Computed values

Within r²SCAN, orthorhombic Sc₂Pt₄GaSn (space group No. 38) is found to have a B0 of 149 GPa.

Within r2SCAN+rVV10, monoclinic Ge₃AsTe₆ (space group No. 11) is found to have a B0 of 28 GPa.

orthorhombic Ba₂MgSe₃ (space group No. 62) was studied in r2SCAN+rVV10, where its B0 equals 41 GPa.

tetragonal SrMgPdSn₂ (space group No. 129) was studied in r²SCAN, where its B0 equals 59 GPa.

orthorhombic ScPdGa (space group No. 62) was studied in r²SCAN, where its B0 equals 115 GPa.

tetragonal Ca₄Pd₃Ag (space group No. 123) was studied in r²SCAN, where its B0 equals 56 GPa.

Within r²SCAN, tetragonal HfTa₅Mo₄ (space group No. 123) is found to have a B0 of 207 GPa.

Within r²SCAN, monoclinic Ni₈Rh₂Zn (space group No. 12) is found to have a B0 of 211 GPa.

Within r²SCAN, Sr2Pd4Ge3Bi (space group P-4m2) is found to have a B0 of 88 GPa.

MnIr6Ga5 (space group Immm) was studied in r²SCAN, where its B0 equals 243 GPa.

tetragonal RhPt₉Ga₂ (space group No. 123) was studied in r²SCAN, where its B0 equals 246 GPa.

mullite-type Al₈O₅(BO₄)(BO₃)₃ was studied in r²SCAN, where its B0 equals 158 GPa.

Within r²SCAN, monoclinic Rh₇Ir₃ (space group No. 12) is found to have a B0 of 312 GPa.

Ba4CaS5 (space group R-3m) was studied in r2SCAN+rVV10, where its B0 equals 49 GPa.

Within r²SCAN, Ca3Ni2Si4 (space group C2/m) is found to have a B0 of 74 GPa.

Within r²SCAN, monoclinic ordered Mg₃In₀.₅Ga₀.₅ (space group No. 12) is found to have a B0 of 45 GPa.

Within r²SCAN, LaIrSbO (space group P4/nmm) is found to have a B0 of 94 GPa.

tetragonal TaPd₆Sn (space group No. 123) was studied in r²SCAN, where its B0 equals 188 GPa.

Within r2SCAN+rVV10, ZrTeS (space group C2/m) is found to have a B0 of 30 GPa.

Within r²SCAN, Cu2GeSeS2 (space group Imm2) is found to have a B0 of 76 GPa.

Nb2Mn3Ir (space group P63/mmc) was studied in r²SCAN, where its B0 equals 164 GPa.

orthorhombic Ag₃Zn₅ (space group No. 65) was studied in r²SCAN, where its B0 equals 105 GPa.

Within r²SCAN, ScNi2Al3 (space group P6/mmm) is found to have a B0 of 130 GPa.

orthorhombic NaScP₂S₆ (space group No. 43) was studied in r²SCAN, where its B0 equals 17 GPa.